Calculated properties

* Co (Fm-3m), O adatom on the (111) surface, unreconstructed, with the B step (close-packed, with a triangular microfacet), on the vicinal (332) surface with terraces 11.3 Å wide, one O per 7.3 Å of step, with O in the terrace's middle, in an hcp hollow, bonded to 3 Co of the terrace: PBEsol (remark: converged only to about 0.04 eV) work-function shift Δφ with respect to the clean surface 0.09 eV
* Mo (Im-3m), Pb impurity on the (110) surface, unreconstructed, with the step along [1-11], on the vicinal (5 4 -1) surface with terraces 11.5 Å wide, one Pb per 8.1 Å of step, with Pb in place of a step-edge Mo atom: PBEsol (remark: converged only to about 0.04 eV) work-function shift Δφ with respect to the clean surface -0.02 eV
* Ir (Fm-3m), solute Si on the (111) surface, unreconstructed, with the B step (close-packed, with a triangular microfacet), on the vicinal (332) surface with terraces 12.5 Å wide, one Si per 8.1 Å of step, with Si as an adatom on the terrace, in an hcp hollow: PBEsol (remark: converged only to about 0.04 eV) work-function shift Δφ with respect to the clean surface -0.19 eV